Relaxed structures from a DFT study of a 6-layer stack of BN in Ab Bc Ca Bc Ab Bc stacking; sites lettered from the bottom, anions in capitals

They can include metastable forms, forms that only their symmetry keeps from distorting, and reference structures, such as a clean host or a free molecule. Many lattices were held, and may come from another functional.

A free-standing sheet (6 B and 6 N atoms), relaxed in r2SCAN+rVV10:
12
Lattice="2.1632 -1.2489 0 2.1632 1.2489 0 0 0 30" pbc="T T F"
N 0 0 6.83
B 1.442 0 6.832
N 1.442 0 10.108
B 2.884 0 10.109
B 0 0 13.371
N 2.884 0 13.371
N 1.442 0 16.631
B 2.884 0 16.631
N 0 0 19.892
B 1.442 0 19.892
N 1.442 0 23.167
B 2.884 0 23.166

A free-standing sheet (6 B and 6 N atoms), relaxed in rev-vdW-DF2:
12
Lattice="2.1726 -1.2544 0 2.1726 1.2544 0 0 0 30" pbc="T T F"
N 0 0 6.837
B 1.448 0 6.839
N 1.448 0 10.11
B 2.897 0 10.111
B 0 0 13.371
N 2.897 0 13.371
N 1.448 0 16.632
B 2.897 0 16.631
N 0 0 19.89
B 1.448 0 19.89
N 1.448 0 23.159
B 2.897 0 23.159

A free-standing sheet (6 B and 6 N atoms), relaxed in optB86b-vdW:
12
Lattice="2.1739 -1.2551 0 2.1739 1.2551 0 0 0 30" pbc="T T F"
N 0 0 6.869
B 1.449 0 6.87
N 1.449 0 10.127
B 2.899 0 10.128
B 0 0 13.377
N 2.899 0 13.377
N 1.449 0 16.626
B 2.899 0 16.625
N 0 0 19.872
B 1.449 0 19.872
N 1.449 0 23.128
B 2.899 0 23.128

A free-standing sheet (6 B and 6 N atoms), relaxed in LDA:
12
Lattice="2.156 -1.2447 0 2.156 1.2447 0 0 0 30" pbc="T T F"
N 0 0 6.924
B 1.437 0 6.927
N 1.437 0 10.153
B 2.875 0 10.154
B 0 0 13.386
N 2.875 0 13.386
N 1.437 0 16.618
B 2.875 0 16.617
N 0 0 19.847
B 1.437 0 19.847
N 1.437 0 23.072
B 2.875 0 23.07
